Calculated properties

crystal	theory	log base 10 of the area-specific contact resistance in Ω cm²
amorphous Ti0.50(Si,Ge)0.50 contact to Si0.5Ge0.5 with Ge replaced by Ga at film site 3 (neighbouring atoms 4 Ti, 2 Ge and 1 Si, sample 4)	a tunnelling model on HSE06 (our DFT code, unrelaxed)	-8.85
P-on-Si defect in atomic layer 4 (site 1, next to 4 Si atoms) of the Si/amorphous Ti0.50Si0.50 junction, sample 11	a tunnelling model on r²SCAN (VASP, relaxed)	-9.45
Al_Si at the a-Ti0.50Si0.50/Si contact (sample 10, plane 1, site 2, neighbours: 2 Ti, 2 Si)	a tunnelling model on r²SCAN (VASP, relaxed)	-8.81
In-on-Si defect in atomic layer 2 (site 1, next to 4 Si atoms) of the Si/amorphous Ti0.50Si0.50 junction, sample 4	a tunnelling model on r²SCAN (VASP, relaxed, spin orbit: False)	-8.83
As-on-Si defect in atomic layer 3 (site 4, next to 4 Si atoms) of the Si/amorphous Ti0.50Si0.50 junction, sample 17	a tunnelling model on HSE06 with spin–orbit coupling	-9.22
P for Si in the film (site 6, with 4 Ti, 1 Ge and 1 Si as neighbours) at a contact of amorphous Ti0.50(Si,Ge)0.50 on Si0.5Ge0.5, sample 12	a tunnelling model on r²SCAN (our DFT code, unrelaxed)	-8.87
B_Si at the a-Ti0.50Si0.50/Si contact (sample 15, plane 2, site 4, neighbours: 1 Ti, 4 Si)	a tunnelling model on HSE06 with spin–orbit coupling	-9.07
substitutional Sb at Ge site 17, coordinated by 5 Ti, 1 Ge and 3 Si, on the film side of the a-Ti0.50(Si,Ge)0.50/Si0.5Ge0.5 interface (wide sample 3)	a tunnelling model on HSE06 with spin–orbit coupling	-8.78
Ga-on-Si defect in atomic layer 4 (site 4, next to 4 Si atoms) of the Si/amorphous Ti0.50Si0.50 junction, sample 14	a tunnelling model on r²SCAN (VASP, relaxed)	-9.26
S_i in the a-Ti0.50(Si,Ge)0.50 layer of a contact to Si0.5Ge0.5 (site 3, coordination 3 Ti + 1 Ge + 3 Si, sample 10)	a tunnelling model on r²SCAN (our DFT code, unrelaxed)	-9.23